Calculated properties

* wurtzite AlN with Sc on 25% of the cation sites, with the dopants confined to every second basal plane, stress-free, Al36Sc12N48 cell: r2SCAN+rVV10 mean qB(Al) 2.49 e, mean qB(Sc) 1.87 e, mean qB(N) -2.34 e